## the reaction CHCHN* → C2H2* + N* on Al-terminated NiAl(100)
optB88-vdW//rev-vdW-DF2 results
remark: not checked against measurements
reaction energy relative to isolated adsorbed species, without coadsorbate interactions: -0.30 eV

## the reaction BH3* → BH2* + H* on Rh(111) precovered with 1.3 hfac per nm², 1.57 nm² cell, hfac: hexafluoroacetylacetonate
r²SCAN+rVV10//rev-vdW-DF2 results
remark: not checked against measurements; the slab's lower magnetic state isn't used
reaction energy relative to isolated adsorbed species, without coadsorbate interactions: -0.05 eV

## (0001) surface of β-Si3N4 terminated by Cl (6.0 nm⁻²) and NH (6.0 nm⁻²), etch step (*N)2(*NH)SiCl + HF(g) + H2O(g) → (*N)2SiClF + *NH2 + H2O(g) (HF breaking the Si-N back bond (to *NH), with H2O as the proton's relay), supercell cross-section 1.50 nm²
HSE06-D3(BJ)//r²SCAN+rVV10 with a ωB97M-V cluster correction results
remark: not checked against measurements; the path runs on past a lower adduct
ΣE(isolated products) − ΣE(isolated reactants): 1.43 eV
final-state energy relative to the separated reactants (products still adsorbed): 1.22 eV
E_des of the gaseous product: 0.21 eV

## fluorine-terminated bixbyite-type Y2O3(111) with a F surface density of 3.1 nm⁻², ligand transfer F* + SiHCl(CH3)2 → Cl* + SiHF(CH3)2, which hands Cl to a top Y atom (originally bonded to 3 O and 3 F), 1.94 nm^2 surface supercell
HSE06-D3(BJ)//r²SCAN+rVV10 results
remark: not checked against measurements
energy change of reaction, separated reactants to products after desorption: -0.47 eV
E(adsorbed products) − E(separated reactants): -1.32 eV
E_des(product): 0.85 eV

## the reaction Ru(CH3CH(CH2)CH3)F4* → Ru(CH3C(CH2)CH3)F4* + H* on Al/Ru-terminated RuAl(110)
r²SCAN+rVV10//rev-vdW-DF2 results
remark: this method puts whole depositions too far uphill; the slab's lower magnetic state isn't used
reaction energy relative to isolated adsorbed species, without coadsorbate interactions: -0.80 eV

## reaction Hf(NH2)CpCl2* → HfCp(NH)Cl2* + H* on Hf/N-terminated HfN(100)
r²SCAN+rVV10//rev-vdW-DF2 results
remark: this method puts whole depositions too far uphill
reaction energy relative to isolated adsorbed species, without coadsorbate interactions: -0.27 eV

## amorphous SiO2 with 4.1 F per nm², ligand transfer F* + Ga(NMe2)3 → NMe2* + GaF(NMe2)2, which hands NMe2 to a top Si atom (originally bonded to 3 O and 1 F), 1.45 nm² cell
r²SCAN+rVV10 results
remark: not checked against measurements; one patch of a glass that a learned potential made; other bonds change too; the surface is metastable, as it has a lower form
energy change of reaction, separated reactants to products after desorption: 0.02 eV
E(adsorbed products) − E(separated reactants): -1.01 eV
E_des(product): 1.03 eV

## the reaction cyclo[C(O)CCHCHCHCH]* → cyclo[CCCHCHCHCH]* + O* on Ir(100)
RPBE//rev-vdW-DF2 results
remark: not checked against measurements
reaction energy relative to isolated adsorbed species, without coadsorbate interactions: -0.58 eV